* TS3 for Si–O cleavage by H$_3$PO$_4$ in the SiO$_2$ cluster model Si(OH)$_3$-OSi(OH)$_3$ in aqueous solution, 1 further explicit water, etchant at 1 mol/L, associative path; at this point: Si-O breaks: ωB97M-V/SMD//B3LYP-D4 Wiberg bond order between the central Si and the leaving O 0.23, IAO partial charge of the central Si 1.92 e, partial charge on the leaving oxygen from intrinsic atomic orbital analysis -0.87 e
* Si solute at the Σ13 (510)/[001] symmetrical tilt grain boundary of bcc W, solute coverage of one atom per 0.77 nm²: RPBE (remark: only its sign in r2SCAN was checked against measurements) ΔW$_{sep}$ per solute atom (Rice-Wang), solute at the most stable site of either fracture surface, negative for embrittlement -0.85 eV
* amorphous InGaZnO4, O atom (bonded to 1 Ga and 2 Zn; 2.63 Å from the defect) at an O vacancy with one H 2.1 Å away (charge -1; as H on metal; the missing O was bonded to 1 Ga and 2 Zn; the metals nearest to the vacant site are Zn at 1.4 Å, Ga at 1.6 Å, Zn at 2.8 Å, Zn at 3.4 Å and Zn at 3.6 Å): r²SCAN (remark: not checked against measurements; a learned potential made the glass; metals trap two of the electrons, and in HSE06 such forms are almost never as stable as charge +1; without the cell's charged background, about 0.2 eV higher per unit of positive charge; with the core hole its sign may differ) initial-state ΔBE(O 1s) vs. the O mean in the defect-free film -0.33 eV, ΔE$_B$(O 1s, initial state) with respect to the same site in the defect-free cell -0.15 eV
* amorphous In-Zn-O with In:Zn = 1:1, O atom (bonded to 2 In and 2 Zn at 2.00 to 2.21 Å), non-defective cell, melt-quench realization 7: HSE06 on r2SCAN geometries (remark: such values missed their lab check; a learned potential made the glass) ¹⁷O C_Q 3.93 MHz
* the reaction 9 W(s) + WH2Cp2(g) → 10 WC(s) + 6 H2(g): r2SCAN+rVV10//rev-vdW-DF2 (remark: this method missed its lab check, putting depositions too far uphill) electronic energy change of the reaction, ΔE -6.09 eV, Gibbs reaction energy at 200 °C, all gases at 1 bar each -9.73 eV, Gibbs reaction energy at 300 °C, all gases at 1 bar each -10.22 eV, Gibbs reaction energy at 400 °C, all gases at 1 bar each -10.72 eV
* slab model of the tetragonal Hf$_{0.5}$Zr$_{0.5}$O$_2$ (100) surface (P42/nmc, free-standing, 8 cation layers), indexing cell: 3.6 × 3.6 × 5.2 Å, cation order: alternating Hf/Zr planes, surface cell: 1×2, adsorbates: none: r2SCAN+rVV10 (remark: not checked against measurements; it may have no barrier to the lower form; only metastable; the k-mesh can miss a band edge) EA (bulk band edge, higher-vacuum-level surface) 2.31 eV, bulk-based EA of the surface with the lower E$_{vac}$ 1.93 eV
* the aqueous equilibrium [Y(C2H7O7P2)(H2O)6]²⁺ + H2O ⇌ [Y(C2H6O7P2)(H2O)7]⁺ + H⁺, ligand, in any protonation state: 1-hydroxyethane-1,1-diphosphonate: ωB97M-V/C-PCM//B3LYP-D4 with no outer waters and a literature proton hydration energy (remark: the same calculation in ωB97M-V/SMD missed its lab check) pKa value at 25 °C -7.7
* AlN(10$\bar{1}$0) with full OH coverage of the surface Al sites and full H coverage of the surface N sites (one per site), reaction O-H* + Si2Cl6 → O-Si(SiCl3)Cl2* + HCl (first ligand exchange; SiCl3 = trichlorosilyl), slab model with a 0.93 nm² lateral cell: transition-state theory on RPBE//r2SCAN+rVV10 (remark: r2SCAN+rVV10 missed its lab check on barriers; a barrierless path may exist; a lower path may exist; this method's largest rise lies between other states) log10 of the gas-surface reaction rate in s⁻¹ per free site at a reactant gas pressure of 1 Torr and 100 °C -13.1, log10 of the gas-surface reaction rate in s⁻¹ per free site at a reactant gas pressure of 1 Torr and 200 °C -10.5, log10 of the gas-surface reaction rate in s⁻¹ per free site at a reactant gas pressure of 1 Torr and 300 °C -8.8, log10 of the gas-surface reaction rate in s⁻¹ per free site at a reactant gas pressure of 1 Torr and 400 °C -7.6
* Ti$_5$Si$_3$(0001), Si/Ti-terminated: cyclo[CCHCHCHCHCH]* → cyclo[CCCHCHCHCH]* + H*: rev-vdW-DF2 (remark: this method missed its lab check; the program warned about an electronic state) forward barrier E$_a$,fwd, referenced to the adsorbed reactant 0.59 eV
* MgZnSe2 (P-4m2), Bi on Zn's site, an ordered alloy: HSE nearest-neighbour Bi–Se distance, charge state +1 2.78 Å, off-center distance of the Bi dopant, charge state +1 0.01 Å, nearest-neighbour Bi–Se distance, charge state 0 2.77 Å, off-center distance of the Bi dopant, charge state 0 0.69 Å, nearest-neighbour Bi–Se distance, charge state -1 2.82 Å, off-center distance of the Bi dopant, charge state -1 0.88 Å
* bare Ru(0001), band of the symmetric C-H stretch of CH2 bonded to N and Ru (mixed with the symmetric C-H stretch of CH3 bonded to N; one mode per cell) at the reacting site after the step NMe2* → MeN=CH2* + H* (earlier: NMe2 is adsorbed alone), 1.0 nm² cell: rev-vdW-DF2 (remark: not checked against measurements; the product may have lower forms) surface-normal component of the infrared intensity per cell 11 km/mol
* clean m-HfO$_2$(001), C atom (bonded to H, 2 C and Co; one of 5 alike) of intact adsorbed CoCp(CO)2, at a coverage of 0.95/nm²: HSE06 ΔSCF on r2SCAN+rVV10 geometries (remark: its lab check passed, but had no case like this; the surface is metastable, as it has a lower form; a bond of the surface opens; less sure, as electrons probably drifted into a level that the hole pulls down) C 1s BE (vs. E$_{vac}$ of the adsorbate-free surface, one-point calibration to experiment) 290.02 eV
* vanadium nitride (P$\bar{6}$m2, #187), one F atom captured by the N monovacancy, F coordinated by 6 V and 8 N, vacancy formation energy included, F from HF releasing H$_2$, removed N referenced to elemental N: r2SCAN+rVV10 on rescaled r2SCAN geometries (remark: not checked against measurements) solution energy E$_{sol}$ excluding zero-point energy 3.06 eV, heat of solution with the ZPE correction calculated in r2SCAN 3.02 eV
* OH-terminated α-cristobalite SiO$_2$(101) with 4.9 single Si-OH groups per nm², gain peak (mostly the Si-O stretch of O bonded to Hf and Si) in the infrared difference spectrum (after less before, reacting groups only, field normal to the surface, 20 cm-1 line width) of the step Hf-O-H* + Hf(NMe2)4 → Hf-O-Hf(NMe2)3* + HNMe2 (earlier: HfCl4 binds at O-H and loses Cl as HCl, then H2O replaces the grafted group's Cl with OH, releasing HCl (three times)), computational cell 1.6 nm² in area: r2SCAN+rVV10 (remark: such values missed their lab check in r2SCAN+rVV10; the product may have lower forms) harmonic vibrational frequency 1037 cm⁻¹
* amorphous Ga-Zn-O with Ga:Zn = 1:5, O atom (bonded to 4 Zn; 3.01 Å from the defect) at interstitial H (charge -1; as a hydroxyl; nearest metals Zn at 2.2 Å, Zn at 2.3 Å, Zn at 2.3 Å, Zn at 2.4 Å and Zn at 2.5 Å): HSE06 on r2SCAN geometries (remark: such values missed their lab check; a learned potential made the glass; it may ionize in a larger cell; metals trap two of the electrons, and in HSE06 such forms are almost never as stable as charge +1) ¹⁷O C_Q 1.54 MHz
* amorphous In-Ga-Zn oxide (In:Ga:Zn = 3:1:2), In atom (bonded to 5 O; to 6 O without the defect; 2.28 Å from the defect) at an O vacancy with one H 2.3 Å away (charge -1; as H on metal; the missing O was bonded to 3 In and 1 Ga; the metals nearest to the vacant site are Ga at 1.8 Å, In at 2.1 Å, In at 2.3 Å, In at 2.7 Å and Zn at 3.0 Å): HSE06 on r2SCAN geometries (remark: such values missed their lab check, which had only other elements; a learned potential made the glass; the structure isn't a minimum in HSE06; it may ionize in a larger cell; metals trap two of the electrons, and in HSE06 such forms are almost never as stable as charge +1; the sign means little, as η is near 1) ¹¹⁵In NMR quadrupolar coupling parameter C_Q -123 MHz